DFT results

compound & symmetry & system & functional & electron-phonon coupling strength λ & conduction-electron mean free path at room temperature [nm] & observed \\
\hline
B2 CoAl & Pm-3m & - & DFT (PBEsol) & 0.063 & 63.96 & - \\
B2 AlRu & Pm-3m & - & r2SCAN meta-GGA & 0.392 & 8.730 & - \\
iridium & - & +4.5% shear strain between [001] and [110] & r2SCAN meta-GGA & 0.463 & 7.909 & unstrained Ir (Fm-3m): electron–phonon coupling constant = 0.34 (by McMillan's formula, from Tc and Debye temperature with mu* = 0.13) \\
AlB2-type zirconium diboride & - & +0.5% biaxial strain in the (10-10) plane & DFT (PBEsol) & 0.116 & 49.33 & - \\